r2SCAN+SOC run on C5H11NO2 (space group Pnma, No. 62) finished: spin-splitting energy ΔE (VB) = 0.00 meV, k-linear spin-splitting coefficient of the valence band = 0.00 eV Å, SOC-induced conduction-band spin splitting = 0.00 meV, spin-splitting coefficient α for conduction electrons = 0.00 eV Å
r2SCAN+SOC run on LiI2Br (space group P1, No. 1) finished: spin-splitting energy ΔE (VB) = 15 meV, k-linear spin-splitting coefficient of the valence band = 0.24 eV Å, SOC-induced conduction-band spin splitting = 9 meV